Calculated properties

compound & symmetry & theory & plasma energy [eV] & root-mean-square Fermi velocity [×10⁵ m/s] & resistivity–mean free path product (ρλ) [×10⁻¹⁶ Ω m²] & minimum plasma frequency [eV] & highest plasma frequency ω$_p$ in any direction [eV] & resistivity × MFP along the best axis [×10⁻¹⁶ Ω m²] \\
\hline
WPd12Sn3 & P4/mmm & r2SCAN meta-GGA & 2.50 & 3.40 & 28.8 & 1.65 & 2.83 & 22.9 \\
TiMnCo$_2$Rh$_2$Al$_2$ & P$\bar{4}$m2, tetragonal & r2SCAN meta-GGA & 2.26 & 3.87 & 39.9 & 1.55 & 2.55 & 32.2 \\